According to r2SCAN meta-GGA, P_Ga in α-Ga2O3 (electrically neutral) has a distance from P to O (the 3 nearest O) of 1.69 Å, a stretching force constant between P and O (the 3 nearest O) of 9.3 eV/Å², a distance from P to O (the 4th to 6th nearest O) of 2.54 Å and a stretching force constant between P and O (the 4th to 6th nearest O) of 1.2 eV/Å².
According to HSE06 hybrid DFT, P on Mg's site in MgO (Fm-3m) (charge +1) has a distance from P to O (the 3 nearest O) of 1.72 Å, a stretching force constant between P and O (the 3 nearest O) of 8.8 eV/Å², a distance from P to O (the 4th to 6th nearest O) of 2.48 Å and a stretching force constant between P and O (the 4th to 6th nearest O) of -0.3 eV/Å².
At the DFT (PBEsol) level, P_Zn in GaInZnO4 (R3m) (ordered host, defect in charge state +3) (remark: its small supercell probably lowers the symmetry) shows a distance from P to O (the 3 nearest O) of 1.57 Å, a stretching force constant between P and O (the 3 nearest O) of 25.3 eV/Å², a distance from P to O (the 4th nearest O) of 1.60 Å, a stretching force constant between P and O (the 4th nearest O) of 19.4 eV/Å², a distance from P to O (the 5th nearest O) of 2.73 Å and a stretching force constant between P and O (the 5th nearest O) of -1.7 eV/Å².